First-principles data

[HSE06 ΔSCF on r²SCAN+rVV10 geometries] α-cristobalite SiO2(101) with 4.9 single silanols per nm², C atom (in C6H20InN3; bonded to 3 H and N; 1.2 Å above the adsorbate-free surface's top heavy atom) of reacted In(NMe2)3 (turned into C6H20InN3 (with H2 from the slab, on O)), coverage 0.61 per nm² (remark: not checked against measurements; other products may be lower): core-level C 1s binding-energy shift (relative to C bonded to 3 H and N in gaseous In(NMe2)3) = 0.12 eV
[r²SCAN ΔSCF on r²SCAN+rVV10 geometries] hydroxylated monoclinic HfO2(-111), with 2.3 terminal OH and 2.3 bridging OH per nm², C atom (bonded to H and 2 C; one of 2 alike) of intact adsorbed pyrrole, coverage 0.76 per nm² (remark: not checked against measurements): core-level C 1s binding-energy shift (relative to C bonded to H and 2 C in gaseous pyrrole) = -0.52 eV, initial-state part of the C 1s shift (relative to C bonded to H and 2 C in gaseous pyrrole) = 0.75 eV, final-state (screening) part of the C 1s shift (relative to C bonded to H and 2 C in gaseous pyrrole) = -1.27 eV
[r²SCAN ΔSCF on r²SCAN+rVV10 geometries] bare Mo(110) surface, C atom (bonded to O and 2 C, and to Mo of the surface; C-O 1.41 Å, C-C 1.47 to 1.51 Å, C-surface Mo 2.22 Å) of intact adsorbed hexafluoroacetylacetone (enol), coverage 0.89 per nm² (remark: not checked against measurements): core-level C 1s binding-energy shift (relative to C bonded to O and 2 C in gaseous Hhfac, 1.23, 1.43 and 1.54 Å from its heavy neighbours, after adding the adsorbate-free surface's work function) = -4.39 eV, initial-state part of the C 1s shift (relative to C bonded to O and 2 C in gaseous Hhfac, 1.23, 1.43 and 1.54 Å from its heavy neighbours, after adding the adsorbate-free surface's work function) = -1.21 eV, final-state (screening) part of the C 1s shift (relative to C bonded to O and 2 C in gaseous Hhfac, 1.23, 1.43 and 1.54 Å from its heavy neighbours, after adding the adsorbate-free surface's work function) = -3.18 eV
[r²SCAN ΔSCF on HSE06 geometries] SiO2 on 4H-SiC(0001) and (000-1) (model 4), C atom (bonded to 1 H at 1.11 Å and 3 Si at 1.82 to 1.86 Å; bonded to the added H; 1.4 Å into the 4H-SiC from the interface at the Si face (0001) of 4H-SiC) at a regular C-C bond with added H (charge 0; spin moment 1 μB; 1.0 Å into the 4H-SiC from the interface at the Si face (0001) of 4H-SiC) in a stack (remark: atoms' shifts narrowly missed their lab check; one small model of the interface; the mean of any spin-split line; the passivant doesn't stay bonded at the defect; the named bond stays whole, and another breaks): C 1s core-level shift relative to the same atom in the defect-free structure = -0.96 eV
[HSE06 ΔSCF on r²SCAN+rVV10 geometries] bare Si(100), with buckled dimers (p(2×2)), C atom (bonded to 3 H and Al, and to Si of the surface) of intact adsorbed AlHMe2, coverage 0.85 per nm² (remark: not checked against measurements; at best metastable, as a reacted form is lower): core-level C 1s binding-energy shift (relative to C bonded to 3 H and Al in gaseous AlHMe2) = 0.59 eV
[r²SCAN ΔSCF on r²SCAN+rVV10 geometries] Ru(0001), with a quarter layer of O in hcp hollows (2×2), C atom (bonded to 3 H and N; one of 2 alike) of intact adsorbed SiMe3(NMe2), coverage 0.99 per nm² (remark: not checked against measurements): C 1s core-level shift vs. C bound to 3 H and N in gas-phase DMATMS after adding the work function of the adsorbate-free surface = -0.73 eV, initial-state contribution to the C 1s core-level shift relative to C bonded to 3 H and N in gas-phase SiMe3(NMe2), with the work function of the adsorbate-free surface added = 1.34 eV, final-state term of ΔE_B(C 1s) relative to C bonded to 3 H and N in gaseous (CH3)3SiN(CH3)2 (adsorbate-free work function φ added to the surface E_B) = -2.07 eV
[PBEsol ΔSCF on r²SCAN+rVV10 geometries] Ir(111) with a quarter monolayer of O adsorbed at fcc hollows in a (2×2) pattern, C atom (bonded to H and 2 C, and to Ir of the surface; C-C 1.42 to 1.47 Å, C-surface Ir 2.30 Å; one of 2 alike) of intact adsorbed benzene, coverage 0.98 per nm² (remark: not checked against measurements; a bond of the surface opens): core-level C 1s binding-energy shift (relative to C bonded to H and 2 C in gaseous C6H6, after adding the adsorbate-free surface's work function) = -0.27 eV
[r²SCAN ΔSCF] C (Fd-3m), As on C's site next to a vacancy of C, charge -1, atom: C with 3 C at 1.51 to 1.55 Å and 1 As at 1.99 Å, 2.0 Å from the defect (remark: such values missed their lab check): C 1s core-level shift relative to the perfect crystal = -2.26 eV, initial-state component of the carbon 1s XPS chemical shift, referenced to the defect-free host = -1.93 eV, final-state relaxation contribution to the C 1s BE shift from the perfect-lattice value = -0.33 eV
[r²SCAN ΔSCF on r²SCAN+rVV10 geometries] pristine RuAl(110), C atom (in C2H5Ga; bonded to 2 H, C and Ga) of reacted GaEt3 (split into C2H5Ga (on Al and Ru) and 2 × C2H5 (on Ru)), coverage 1.00 per nm² (remark: not checked against measurements; other products may be lower): core-level C 1s binding-energy shift (relative to C bonded to 2 H, C and Ga in gaseous GaEt3, after adding the adsorbate-free surface's work function) = -0.82 eV, initial-state part of the C 1s shift (relative to C bonded to 2 H, C and Ga in gaseous GaEt3, after adding the adsorbate-free surface's work function) = 1.31 eV, final-state (screening) part of the C 1s shift (relative to C bonded to 2 H, C and Ga in gaseous GaEt3, after adding the adsorbate-free surface's work function) = -2.13 eV
[PBEsol ΔSCF on r²SCAN+rVV10 geometries] bare Rh(111), C atom (in C6H18N3Si; bonded to 3 H and N; C-N 1.45 Å) of reacted SiH(NMe2)3 (split into C6H18N3Si (on Rh) and H (on Rh)), coverage 1.01 per nm² (remark: not checked against measurements; other products may be lower; the hole is probably overscreened in this small cell): ΔBE(C 1s) vs. C bonded to 3 H and N in SiH(NMe2)3(g) (adsorbate-free surface work function added) = -0.47 eV
[PBEsol ΔSCF on r²SCAN+rVV10 geometries] hydroxylated monoclinic ZrO2(-111), with 4.5 bridging OH per nm², C atom (in C3H5O2; bonded to 2 O and C) of reacted EtCOOH (split into C3H5O2 (on Zr) and H (on O)), coverage 0.75 per nm² (remark: not checked against measurements; other products may be lower; less sure, as electrons probably drifted into a level that the hole pulls down): core-level C 1s binding-energy shift (relative to C bonded to 2 O and C in gaseous EtCOOH) = -1.85 eV
[r²SCAN ΔSCF on r²SCAN+rVV10 geometries] bare NiAl(110), C atom (in C5CrO5; bonded to Cr, and to 2 Ni and 2 Al of the surface) of reacted Cr(CO)6 (split into C5CrO5 (on Al and Ni) and CO (on Ni)), coverage 1.08 per nm² (remark: not checked against measurements; other products may be lower): XPS chemical shift of C 1s vs. C bonded to O and Cr in the free Cr(CO)6 molecule, corrected by adding the adsorbate-free surface's work function = -6.05 eV, initial-state part of the C 1s shift (relative to C bonded to O and Cr in gaseous Cr(CO)6, after adding the adsorbate-free surface's work function) = -2.19 eV, final-state (screening) part of the C 1s shift (relative to C bonded to O and Cr in gaseous Cr(CO)6, after adding the adsorbate-free surface's work function) = -3.86 eV